Calculated properties

We ran PBEsol ΔSCF on r2SCAN+rVV10 geometries on a P atom (bonded to 3 H, and to Ir of the surface) of intact adsorbed PH3 on Ir(111)-(2×2) with 0.25 ML of O in fcc sites (surface concentration Γ = 0.98 nm⁻²) (remark: its lab check passed, but had no case like this; at best metastable, as a reacted form is lower) and found that its P 2p3/2 binding energy (referenced to the Fermi level, calibrated to one measured line) is 130.62 eV. When a surface P atom (bonded to 3 In; level with the surface's top heavy atom; one of 6 alike) of clean (110)-oriented InP surface is calculated with r2SCAN ΔSCF on r2SCAN+rVV10 geometries, the EB(P 2p3/2) (E_vac = 0, calibrated to one experimental line) is 133.15 eV, the P 2p3/2 BE shift from the substrate signal is -0.17 eV, the initial-state term of ΔEB(P 2p3/2) relative to the substrate line is -0.26 eV and the final-state component of the P 2p3/2 CLS (referenced to the substrate line) is 0.09 eV. We ran r2SCAN ΔSCF on r2SCAN+rVV10 geometries on a P atom (bonded to 3 F and Pt; one of 4 alike) of gaseous tetrakis(trifluorophosphine)platinum (Pt(PF3)4) (isolated molecule) (remark: its lab check passed, but lacked some of these elements) and found that its EB(P 2p3/2) (E_vac = 0, calibrated to one experimental line) is 141.23 eV, its P 2p3/2 core-level shift with respect to P bound to 3 H atoms in gaseous PH3 is 4.19 eV, its P 2p3/2 BE shift, initial-state part (reference: P bonded to 3 H in gas-phase PH3) is 4.97 eV and its final-state effect on the P 2p3/2 core-electron binding energy shift from P bonded to 3 H in gaseous PH3 is -0.78 eV. We ran RPBE ΔSCF on r2SCAN+rVV10 geometries on a P atom (in HP; bonded to H, and to 2 Ru of the surface) of reacted PH3 (split into HP (on Ru) and 2 × H (on Ru)) on clean (110)-oriented RuAl surface (surface concentration Γ = 1.00 nm⁻²) (remark: its lab check passed, but had no case like this; other products may be lower) and found that its P 2p3/2 binding energy (referenced to the Fermi level, calibrated to one measured line) is 129.10 eV. When a P atom (bonded to 3 Ru of the surface) of reacted PH3 (split into P (on Ru) and 3 × H (on Ru)) on bare Ru(0001) (coverage 0.99 per nm²) is calculated with RPBE ΔSCF on r2SCAN+rVV10 geometries (remark: its lab check passed, but had no case like this; other products may be lower), the P 2p3/2 binding energy (referenced to the Fermi level, calibrated to one measured line) is 128.28 eV. We ran PBEsol ΔSCF on r2SCAN+rVV10 geometries on a P atom (bonded to 3 H, and to Ni of the surface) of intact adsorbed PH3 on clean (110)-oriented NiAl surface (surface concentration Γ = 1.08 nm⁻²) (remark: its lab check passed, but had no case like this) and found that its P 2p3/2 binding energy (referenced to the Fermi level, calibrated to one measured line) is 130.86 eV. We ran PBEsol ΔSCF on r2SCAN+rVV10 geometries on a P atom (bonded to 3 O and C) of intact adsorbed BuPO3H2 on dried a-SiO2 with strained, exposed Si atoms and 1.4 free OH groups per nm² (surface concentration Γ = 0.69 nm⁻²) (remark: its lab check passed, but had no case like this; one small patch, and a learned potential made the glass; the surface is metastable, as it has a lower form; at best metastable, as a reacted form is lower) and found that its P 2p3/2 core ionization energy (relative to the vacuum level of the surface with no adsorbate, calibrated using one experimental peak) is 140.29 eV. We ran HSE06 ΔSCF on the mean line of the regular P atoms inside the GaP in a stack of pseudomorphic GaP on Si(001) (remark: one small model of the interface) and found that its P 2p3/2 core-electron binding energy (CEBE) from the Si VBM, anchored to one measured line is 128.61 eV.